First-principles data

In15WSe16S8 (P1) was studied in r2SCAN+rVV10, where its largest local moment equals 0.54 μ_B and its μ0M equals 0.01 T. Within r2SCAN+rVV10, SrEu7Er8Te16 (R-3m, No. 166) is found to have an elastic shear modulus of 32 GPa and a Young's modulus (Y) of 81 GPa. MnP2O7 (P63/m) was studied in r2SCAN+U, where its elastic shear modulus equals 59 GPa and its Young's modulus (Y) equals 143 GPa. Within PET-MAD, on structures that it relaxed and DFT didn't, the (100) facet of rock-salt NbC (remark: on (100), O next to Nb, H to C) is found to have a machine-learned force field (MLFF) energy of side-by-side H2O dissociation products at MLFF-optimized geometries of -0.23 eV.